Simulation summary

r²SCAN+U run on LiFe2F6 in P42nm finished: ε_misfit on Fe(001) (best match with symmetry retained) = 13.1 %
DFT-r2SCAN run on Mn3SiH in P4mm finished: ε_misfit on Fe(001) (best match with symmetry retained) = 11.3 %, smallest commensurate supercell area on Fe(001) with at most 2% strain = 66 Å², lattice mismatch strain with Fe(001) for the best simple match that retains symmetry = 11.3 %, strain ε at the optimal simple lattice match with Fe(001) = 6.1 %
DFT-r2SCAN run on Mn5Ir2PtTe2 in P4/nmm finished: ε_misfit on Fe(001) (best match with symmetry retained) = 1.3 %, smallest commensurate supercell area on Fe(001) with at most 2% strain = 16 Å², strain ε at the optimal simple lattice match with Fe(001) = 1.3 %
DFT-r2SCAN run on LaCo2As2 in I4/mmm finished: ε_misfit on Fe(001) (best match with symmetry retained) = 0.3 %, smallest commensurate supercell area on Fe(001) with at most 2% strain = 16 Å², strain ε at the optimal simple lattice match with Fe(001) = 0.3 %
DFT-r2SCAN run on ZnMn2O4 in I41/amd finished: ε_misfit on Fe(001) (best match with symmetry retained) = 0.6 %, smallest commensurate supercell area on Fe(001) with at most 2% strain = 33 Å², lattice mismatch strain with Fe(001) for the best simple match that retains symmetry = 0.6 %, strain ε at the optimal simple lattice match with Fe(001) = 0.6 %
r²SCAN+U run on LiMnO2 in I41/amd finished: ε_misfit on Fe(001) (best match with symmetry retained) = 2.1 %
DFT-r2SCAN run on V2SiO4 in Fd-3m finished: ε_misfit on Fe(001) (best match with symmetry retained) = 1.2 %, smallest commensurate supercell area on Fe(001) with at most 2% strain = 33 Å², lattice mismatch strain with Fe(001) for the best simple match that retains symmetry = 1.2 %, strain ε at the optimal simple lattice match with Fe(001) = 1.2 %